Simulation summary

Compound  Space group  Case  Functional  Remark  net magnetization [μ_B/atom]
MnZn2CoSe4  P-42m  -0.75% uniaxial strain along [001]  DFT-PBEsol  doubtful: a reported test of magnetic order or of stability may not show what is said of it  0.25
B2 NiMn  Pm-3m, #221  uniaxially strained by +1.5% along [111]  DFT-HSE06  -  2.50